DFT results

Sr/Zr co-doped CaTiO3 perovskite (2 Sr replacing Ca and 2 Zr replacing Ti per 8 f.u.), one quasi-random cell, stress-free, space group Cc
functional: r2SCAN+rVV10
remark: not checked against measurements
effective coordination number of Ca: 7.3
largest displacement of Ca from its ideal site: 0.49 Å
mean bond length of Ti: 1.939 Å
shortest bond of Ti: 1.814 Å
effective coordination number of Ti: 5.4
largest displacement of Ti from its ideal site: 0.19 Å